First-principles data

DFT-PBEsol gives Nb2Rh2AlSb [I-42d] a bulk modulus of 174 GPa.